First-principles data

Ta on the Ti sublattice at the (113) twin in C54 TiSi2, 1.4 solute atoms per square nanometre, a-axis shortest, c-axis longest | LAK + Landauer transport (remark: the same calculation in r2SCAN missed its lab check on pure metals' clean boundaries; the solute hardly binds there; the solute's site lies off the boundary plane; may not be converged) | specific resistance added to the clean boundary's: 0.080 fΩ m² | specific resistance: 1.74 fΩ m² | mean electron reflection probability: 51.3 % | Landauer conductance per area: 0.2942 ×10¹⁵ S/m²
interstitial N at the (101) twin boundary in MnP-type NiSi, 0.99 solute atoms per nm² | PBEsol + Landauer transport (remark: the same calculation in r2SCAN missed its lab check on pure metals' clean boundaries; a lower structure may exist; may not be converged) | specific resistance added to the clean boundary's: 0.67 fΩ m² | specific resistance: 2.27 fΩ m²
nitrogen at the symmetric [001] tilt boundary Σ13 (510) of bcc tungsten, interstitial occupancy, solute areal density of 3.91×10¹⁴ cm⁻² | PBEsol+SOC + Landauer transport (remark: the same calculation in r2SCAN missed its lab check on pure metals' clean boundaries; the solute changed the boundary's structure; may not be converged) | specific resistance added to the clean boundary's: 0.677 fΩ m² | specific resistance: 1.62 fΩ m² | mean electron reflection probability: 56.8 % | Landauer conductance per area: 0.3509 ×10¹⁵ S/m²
Mg substituting for Al at the Σ5 (310)[001] symmetric tilt grain boundary in θ-CuAl2, areal solute density 1.1 atoms/nm² | LAK + Landauer transport (remark: the same calculation in r2SCAN missed its lab check on pure metals' clean boundaries; may include another fault beside the boundary; may not be converged) | specific resistance added to the clean boundary's: 0.032 fΩ m² | specific resistance: 0.556 fΩ m² | mean electron reflection probability: 33.6 % | Landauer conductance per area: 0.6039 ×10¹⁵ S/m²
Ti at the grain boundary of a Σ3 (112)[1-10] symmetric tilt bicrystal of fcc Ir, substituted for Ir, areal solute concentration 1.38 atoms/nm² | r2SCAN + Landauer transport (remark: this method missed its lab check on pure metals' clean boundaries; the solute hardly binds there; the solute's site lies off the boundary plane; may not be converged) | specific resistance added to the clean boundary's: 0.083 fΩ m² | specific resistance: 0.657 fΩ m² | mean electron reflection probability: 56.7 % | Landauer conductance per area: 0.8629 ×10¹⁵ S/m²
Ni substituting for Sc at the Σ5 (310)[001] symmetric tilt grain boundary in L12 Al3Sc, areal solute density 0.95 atoms/nm² | PBEsol + Landauer transport (remark: the same calculation in r2SCAN missed its lab check on pure metals' clean boundaries; may not be converged) | specific resistance added to the clean boundary's: 0.3 fΩ m² | specific resistance: 2.06 fΩ m² | mean electron reflection probability: 54.5 % | Landauer conductance per area: 0.2646 ×10¹⁵ S/m²
Mg on the Al site at the Σ3 (111)[1-10] symmetric tilt grain boundary of CsCl-type RuAl, areal solute density 1.62 atoms/nm² | PBEsol + Landauer transport (remark: the same calculation in r2SCAN missed its lab check on pure metals' clean boundaries; may not be converged) | specific resistance added to the clean boundary's: -0.13 fΩ m² | specific resistance: 1.37 fΩ m² | mean electron reflection probability: 65.5 % | Landauer conductance per area: 0.4783 ×10¹⁵ S/m²
Ni at the Σ3 (111)[1-10] symmetric tilt grain boundary (coherent twin) in fcc Cu, substituting for Cu, 3.01 solute atoms per nm² | LAK + Landauer transport (remark: the same calculation in r2SCAN missed its lab check on pure metals' clean boundaries; the solute hardly binds there; the solute's site lies off the boundary plane; may not be converged) | specific resistance added to the clean boundary's: 0.0701 fΩ m² | specific resistance: 0.0958 fΩ m² | mean electron reflection probability: 9.65 % | Landauer conductance per area: 1.008 ×10¹⁵ S/m²
Ag at the Σ11 (113)[1-10] symmetric tilt grain boundary in fcc Rh, substituting for Rh, 2.78 solute atoms per nm² | LAK + Landauer transport (remark: the same calculation in r2SCAN missed its lab check on pure metals' clean boundaries; may not be converged) | specific resistance added to the clean boundary's: 0.126 fΩ m² | specific resistance: 0.312 fΩ m² | mean electron reflection probability: 42.6 % | Landauer conductance per area: 1.367 ×10¹⁵ S/m²
substitutional Ta on the Al site of the Σ9(221)[1-10] symmetric tilt grain boundary in CsCl-type NiAl, areal solute density 4.06 atoms/nm² | r2SCAN + Landauer transport (remark: this method missed its lab check on pure metals' clean boundaries; a lower structure may exist; may not be converged) | specific resistance added to the clean boundary's: 0.33 fΩ m² | specific resistance: 1.45 fΩ m² | mean electron reflection probability: 60.5 % | Landauer conductance per area: 0.4183 ×10¹⁵ S/m²
Mg impurity at the hcp Ru (11-23)[1-100] symmetric tilt GB, substituted for Ru, areal solute concentration 1.21 atoms/nm² | r2SCAN + Landauer transport (remark: this method missed its lab check on pure metals' clean boundaries; may not be converged) | specific resistance added to the clean boundary's: 0.016 fΩ m² | specific resistance: 0.665 fΩ m² | mean electron reflection probability: 53.7 % | Landauer conductance per area: 0.8069 ×10¹⁵ S/m²
titanium-containing Σ = 5 (001) twist boundary in face-centred cubic Al, substituted for Al, areal solute concentration 1.25 atoms/nm² | r2SCAN + Landauer transport (remark: this method missed its lab check on pure metals' clean boundaries; the solute changed the boundary's structure; may not be converged) | specific resistance added to the clean boundary's: 0.13 fΩ m² | specific resistance: 0.411 fΩ m² | mean electron reflection probability: 37.6 % | Landauer conductance per area: 0.9141 ×10¹⁵ S/m²
Mn at the Co site of the Σ5 (310) symmetric tilt grain boundary about [001] in fluorite CoSi2, areal solute density 1.12 atoms/nm² | r2SCAN + Landauer transport (remark: this method missed its lab check on pure metals' clean boundaries; a lower structure may exist; what a magnetic solute adds depends strongly on the functional; may not be converged) | specific resistance added to the clean boundary's: 0.090 fΩ m² | specific resistance: 2.45 fΩ m² | mean electron reflection probability: 66.1 % | Landauer conductance per area: 0.2701 ×10¹⁵ S/m²
Mg at a symmetric tilt GB (Σ11, GB plane (113), rotation axis [1-10]) in Mo (bcc), substituted for Mo, areal solute concentration 3.04 atoms/nm² | LAK + Landauer transport (remark: the same calculation in r2SCAN missed its lab check on pure metals' clean boundaries; may not be converged) | specific resistance added to the clean boundary's: 0.247 fΩ m² | specific resistance: 1.16 fΩ m² | mean electron reflection probability: 57.6 % | Landauer conductance per area: 0.4983 ×10¹⁵ S/m²